Calculated properties

## Ir4RhFe [Pmmm, #47]
r²SCAN results
magnetic moment: 0.42 μB/atom

## ZnHfN2 [P3m1]
r2SCAN+rVV10 results
magnetic moment: 0.00 μB/atom